DFT results

Q: What does DFT (PBEsol) give for the (110) surface of RuCoCu2 (P4/mmm) (5.3 Å film)?
A: The surface energy is 2.36 J m-2.

Task: estimate the PBEsol+D3(BJ) result for the (001) surface of rock-salt GaP (Fm$\bar{3}$m) (10.2 Å film).
Answer: work function 4.73 eV
In the lab, GaP (F-43m) shows a work function of 4.7 eV.

Q: What does mBEEF give for Pt$_{3}$S$_{4}$Te$_{2}$ (C2/m)?
A: The density of states within about 0.2 eV of the Fermi energy is 0.184 states/eV per atom.

Task: estimate the r2SCAN+rVV10 result for Nb$_{Ta}^{0}$ in ordered KTa$_{0.75}$Nb$_{0.25}$O$_{3}$ (Im$\bar{3}$m) (40-atom cell, from the pure elements).
Answer: energy of formation 0.78 eV

Q: What does HSE06 hybrid DFT give for the (100) surface of Cu$_{2}$AlBSe$_{4}$ (I$\bar{4}$) (13.4 Å film)?
A: The ionization potential (IP) is 6.18 eV.

Task: estimate the DFT (PBEsol) result for Si$_{In}$ in ordered In$_{0.25}$Ga$_{0.75}$As (P3m1) (1 in 4) (remark: doubtful).
Answer: ΔE$_{sub}$ 0.63 eV

Q: What does r2SCAN meta-GGA give for the (100) surface of BaNiZnAs2 (I-4m2) (4.1 Å film)?
A: The surface energy is 0.65 J m-2.

Task: estimate the PBEsol+DMFT result for Va$_{Ta}^{0}$ in TaCo$_{7}$ (Fm$\bar{3}$m) (32-atom cell).
Answer: largest paramagnetic-state d-shell local moment at long times 0.840 μB and largest unscreened (instantaneous) d-shell local moment 1.653 μB

Task: estimate the GAM result for the (010) surface of Li3Tl2Br5 (C2/m) (6.3 Å film) (remark: doubtful: it includes the strain energy of another functional's geometry).
Answer: surface energy 0.19 J m-2

Task: estimate the r2SCAN meta-GGA result for Br$_{Se}$ in a sheet of Sn$_{2}$Te$_{2}$Se (1 in 7).
Answer: theoretical electronic gap between occupied and empty levels 0.000 eV

Q: What does DFT (PBEsol) give for a neutral C interstitial in HfPt2Ag (P4/mmm) (32-atom cell, from the pure elements)?
A: The energy of formation is 2.31 eV.

Task: estimate the r2SCAN+rVV10 result for the (010) surface of Fe$_{3}$Si$_{4}$ (C2/m) (3.6 Å film).
Answer: density of states within about 0.2 eV of the Fermi energy 0.522 states/eV per atom, spin polarisation of the electronic states near the Fermi level -25.72 % and max. atomic spin moment m$_{s}$ 2.660 μB